Simulation summary

formula	symmetry	functional	permittivity at 633 nm (ε1)	permittivity at 633 nm (ε2)
Sc4NiRh	C2/c	DFT (r2SCAN)	-1.2	16
AgSF	P-1	DFT (r2SCAN)	2.5	6.3
Sc4RuCu2In	R-3m	DFT (r2SCAN)	3.9	14
MgNbRu2	P4/mmm	DFT (r2SCAN)	14	26